With transition-state theory on optB88-vdW//r2SCAN+rVV10 (no better than guessing on published processes), we obtain for the initial uptake of methoxo(methyl)bis(methylcyclopentadienyl)hafnium after the inhibitor aniline (100 Pa; a full layer wherever it stays) on clean W(110) vs. amorphous SiO<sub>2</sub> with 4.1 OH/nm² (precursor at 10 Pa) (remark: r2SCAN+rVV10 missed its lab check on sticking probabilities; first steps on ideal surfaces, not a film's selectivity; one patch of a glass that a learned potential made; the reference surface relaxed to a lower form; the slab has a lower form; this approach missed its lab check on selectivity; uptake on W(110) may be too high) a log10 uptake rate on W(110) minus log10 uptake rate on SiO<sub>2</sub> at 150 °C of -2.4, a log10 uptake rate on W(110) minus log10 uptake rate on SiO<sub>2</sub> at 250 °C of -3.5 and a log10 uptake rate on W(110) minus log10 uptake rate on SiO<sub>2</sub> at 350 °C of -4.2.